Computed values

Calculations on Ru₂PtAl₃ (P4/mmm) with r²SCAN yield an average volume per atom of 13.5 A^3/atom.

Calculations on V₂CoNiSi₂ (P4̄m2) (-1% biaxial strain in the (001) plane) with GGA-PBEsol (remark: doubtful) yield a magnetic moment per atom of 0.05 μB/atom.